Calculated properties

Compound & Symmetry & System & Method & Surface energy [J/m2] & experiment \\
\hline
Fe3CoB2 & Fmm2 & (110) surface, 3.6 Å film & DFT-PBE & 2.6 & - \\
PRuZr & No. 62 & (0 1 0) surface, film 3.9 angstroms in thickness & PET-OMat-S (machine-learned potential) & 2.1 & - \\
rock-salt MgS & Fm-3m & (001) surface, 12.9 Å film & DFT-r2SCAN & 0.5 & - \\
α-Bi & - & (11$\bar{2}$0) surface, film 4.6 angstroms in thickness & DFT-PBE & 0.2 & Bi (phase not stated): mean surface energy = 0.55 J/m² (523 K) \\